DFT results

PtSeTe (P3m1), (11-20) surface, 5.9 Å film
functional: PET-OMat-S (machine-learned potential)
E_surf: 0.66 J m-2

ThCo2As2 (P4/nmm), (100) surface, 6.2 Å film
functional: DFT (PBEsol)
E_surf: 1.55 J m-2

(11-20) Sn2CGe surface (#156), 7.9 Å thick film
functional: DFT (PBE)
E_surf: 0.35 J m-2

(10-10) AlGa2N3 surface (#164), 5.2 Å thick film
functional: WC
remark: doubtful: it includes the strain energy of another functional's geometry
E_surf: 2.74 J m-2

(110) fcc cobalt metal surface, 6.1 Å thick film
functional: EAM (force field)
E_surf: 2.68 J m-2
measured: Co (Fm-3m): mean surface energy 2.282 J/m² (high temperature, near melting point)

(11-20) wurtzite aluminum monophosphide surface, 9.7 Å thick film
functional: DFT (LDA)
remark: doubtful: it includes the strain energy of another functional's geometry
E_surf: 1.00 J m-2

(110) MnZn surface (#221), 8.3 Å thick film
functional: DFT (PBEsol)
E_surf: 1.90 J m-2

(110) calcium selenite surface (#62), 10.3 Å thick film
functional: PET-MAD-S 1.6+D3(BJ) (machine-learned potential)
E_surf: 0.69 J m-2

AgCuIn4 (I422), (100) surface, 6.9 Å film
functional: MACE-MPA-0 (machine-learned potential)
E_surf: 0.49 J m-2

(10-10) dicalcium nitride hydride surface (#164), 15.0 Å thick film
functional: PET-OMat-S+D3(BJ) (machine-learned potential)
E_surf: 0.92 J m-2

Si3GeC2 (Cc), (010) surface, 15.1 Å film
functional: DFT (PBE)
remark: doubtful: it includes the strain energy of another functional's geometry
E_surf: 1.26 J m-2

LaNiC2 (Amm2), (010) surface, 9.1 Å film
functional: vdW-DF-cx
remark: doubtful: it includes the strain energy of another functional's geometry
E_surf: 2.09 J m-2

(010) GeSc2Se2Te2 surface (#44), 8.5 Å thick film
functional: DFT (PBE)
remark: doubtful: it includes the strain energy of another functional's geometry
E_surf: 0.24 J m-2

(11-20) In4NPAs2 surface (#160), 10.2 Å thick film
functional: PET-OMat-S (machine-learned potential)
E_surf: 0.30 J m-2

rock-salt YS (Fm-3m), (001) surface, 8.3 Å film
functional: PET-MAD-S 1.6 (machine-learned potential)
E_surf: 0.59 J m-2

Li2RhGa (F-43m), (110) surface, 6.3 Å film
functional: DFT (PBEsol)
E_surf: 1.15 J m-2